DFT results

When an F atom (bonded to 3 Ru of the surface; one of 3 alike) of reacted SF6 (split into F3S (on Ru) and 3 × F (on Ru)) on pristine Ru(0001) (surface coverage 0.99 nm⁻²) is calculated with PBEsol ΔSCF on r2SCAN+rVV10 geometries (remark: its lab check passed, but had no case like this; other products may be lower), the F 1s XPS peak position on a Fermi-referenced binding-energy scale calibrated with one measured line is 683.28 eV. When an F atom (bonded to Al of the surface; one of 2 alike) of reacted SiF2 (split into Si (on O) and 2 × F (on Al)) on bare alpha-Al₂O₃ (0001) (surface coverage 0.73 nm⁻²) is calculated with HSE06 ΔSCF on r2SCAN+rVV10 geometries (remark: its lab check passed, but had no case like this; other products may be lower), the EB(F 1s) (adsorbate-free surface E_vac = 0, calibrated to one experimental line) is 688.82 eV. When an F atom (in C5H3F6O2; bonded to C; one of 6 alike) of reacted hexafluoroacetylacetone (enol) (turned into C5H3F6O2 (with H from the slab, on Si)) on Si(111) surface with each outermost Si atom capped by one H atom (surface coverage 0.87 nm⁻²) is calculated with PBEsol ΔSCF on r2SCAN+rVV10 geometries (remark: its lab check passed, but had no case like this; other products may be lower), the EB(F 1s) (adsorbate-free surface E_vac = 0, calibrated to one experimental line) is 692.74 eV. We ran PBEsol ΔSCF on r2SCAN+rVV10 geometries on an F atom (in F6Mo; bonded to Mo; one of 3 alike) of reacted MoF6 (turned into F6MoO (with O from the slab, on In and Zn)) on amorphous InGaZnO4 with 6.9 OH per nm² (coverage 0.86 per nm²) (remark: its lab check passed, but had no case like this; one small patch, and a learned potential made the glass; the surface is metastable, as it has a lower form; other products may be lower; less sure, as electrons probably drifted into a level that the hole pulls down) and found that its EB(F 1s) (adsorbate-free surface E_vac = 0, calibrated to one experimental line) is 689.82 eV. When an F atom (bonded to C; F-C 1.31 Å) of intact adsorbed hexafluorobutadiene on monoclinic HfO₂(1̄11) hydroxylated to 2.3 bridged and 2.3 terminal OH groups/nm² (surface coverage 0.76 nm⁻²) is calculated with HSE06 ΔSCF on r2SCAN+rVV10 geometries (remark: its lab check passed, but had no case like this; a bond of the surface opens), the EB(F 1s) (adsorbate-free surface E_vac = 0, calibrated to one experimental line) is 693.32 eV. We ran HSE06 ΔSCF on r2SCAN+rVV10 geometries on an F atom (in a molecule with no bond to the surface; bonded to H; accepting an H bond from O, donating an H bond to O) of intact adsorbed HF on amorphous SiO₂ bearing 4.1 OH groups per square nanometer (surface coverage 0.69 nm⁻²) (remark: its lab check passed, but had no case like this; one small patch, and a learned potential made the glass; the surface is metastable, as it has a lower form) and found that its EB(F 1s) (adsorbate-free surface E_vac = 0, calibrated to one experimental line) is 692.62 eV. When an F atom (in F5Mo; bonded to Mo) of reacted MoF6 (split into F5Mo (on Al and Ru) and F (on Al and Ru)) on bare RuAl(110) surface (surface coverage 1.00 nm⁻²) is calculated with RPBE ΔSCF on r2SCAN+rVV10 geometries (remark: its lab check passed, but had no case like this; other products may be lower), the F 1s XPS peak position on a Fermi-referenced binding-energy scale calibrated with one measured line is 684.22 eV. We ran HSE06 ΔSCF on r2SCAN+rVV10 geometries on an F atom (bonded to Si; F-Si 1.62 Å) of intact adsorbed SiF4 on NH₂/NH-terminated a-Si₃N₄ (4.3 NH₂ nm⁻², 4.3 NH nm⁻²) (surface coverage 0.86 nm⁻²) (remark: its lab check passed, but had no case like this; one small patch, and a learned potential made the glass; the surface is metastable, as it has a lower form; at best metastable, as a reacted form is lower) and found that its EB(F 1s) (adsorbate-free surface E_vac = 0, calibrated to one experimental line) is 690.07 eV. We ran RPBE ΔSCF on r2SCAN+rVV10 geometries on an F atom (bonded to Hf; accepting an H bond from O; one of 3 alike) of intact adsorbed HfF4 on TiN(111) covered by 2/3 ML O + 1/3 ML OH, both on the N sites that continue the bulk lattice (surface coverage 1.08 nm⁻²) (remark: its lab check passed, but had no case like this; an idealized termination) and found that its F 1s XPS peak position on a Fermi-referenced binding-energy scale calibrated with one measured line is 685.97 eV. We ran PBEsol ΔSCF on r2SCAN+rVV10 geometries on an F atom (in a molecule with no bond to the surface; bonded to Cl; F-Cl 1.69 Å) of intact adsorbed ClF3 on (2×2) phase of fcc-site O on Ir(111) at 1/4 ML coverage (surface coverage 0.98 nm⁻²) (remark: its lab check passed, but had no case like this; partly dissociated, with a bond stretched by over 18%; at best metastable, as a reacted form is lower; a charge-transfer final state, so the main line may lie higher) and found that its F 1s XPS peak position on a Fermi-referenced binding-energy scale calibrated with one measured line is 683.18 eV. We ran PBEsol ΔSCF on r2SCAN+rVV10 geometries on an F atom (bonded to 3 W of the surface) of reacted MoF6 (split into F4Mo (on W) and 2 × F (on W)) on bare W(110) (coverage 0.88 per nm²) (remark: its lab check passed, but had no case like this; other products may be lower) and found that its F 1s XPS peak position on a Fermi-referenced binding-energy scale calibrated with one measured line is 684.93 eV. We ran HSE06 ΔSCF on r2SCAN+rVV10 geometries on an F atom (bonded to S; F-S 1.56 Å; one of 2 alike) of gaseous sulfur tetrafluoride (SF4) (molecule in isolation) and found that its F 1s binding energy (referenced to the vacuum level, calibrated to one measured line) is 695.10 eV and its F 1s binding energy shift relative to F bonded to H in gas-phase HF is 0.79 eV. When an F atom (in F4Mo; bonded to Mo, and to Mo of the surface; one of 3 alike) of reacted MoF6 (split into F4Mo (on Mo) and 2 × F (on Mo)) on pristine Mo(110) (surface coverage 0.89 nm⁻²) is calculated with PBEsol ΔSCF on r2SCAN+rVV10 geometries (remark: its lab check passed, but had no case like this; other products may be lower), the F 1s XPS peak position on a Fermi-referenced binding-energy scale calibrated with one measured line is 684.53 eV. We ran PBEsol ΔSCF on r2SCAN+rVV10 geometries on an F atom (bonded to Si; one of 2 alike) of intact adsorbed SiF4 on bare AlN(10-10) (coverage 1.08 per nm²) (remark: its lab check passed, but had no case like this; at best metastable, as a reacted form is lower; less sure, as electrons probably drifted into a level that the hole pulls down) and found that its EB(F 1s) (adsorbate-free surface E_vac = 0, calibrated to one experimental line) is 693.81 eV. When an F atom (bonded to 2 Al of the surface) of reacted CF2 (split into CF (on Al and Ni) and F (on Al)) on bare NiAl(110) surface (surface coverage 1.08 nm⁻²) is calculated with r2SCAN ΔSCF on r2SCAN+rVV10 geometries (remark: its lab check passed, but had no case like this; other products may be lower), the F 1s XPS peak position on a Fermi-referenced binding-energy scale calibrated with one measured line is 684.82 eV. We ran RPBE ΔSCF on r2SCAN+rVV10 geometries on an F atom (in FS; bonded to S) of reacted SF4 (split into FS (on Co and Si) and 3 × F (on Si)) on bare CoSi2(111), ending in a Si-Co-Si trilayer (coverage 0.91 per nm²) (remark: its lab check passed, but had no case like this; other products may be lower) and found that its F 1s XPS peak position on a Fermi-referenced binding-energy scale calibrated with one measured line is 684.31 eV.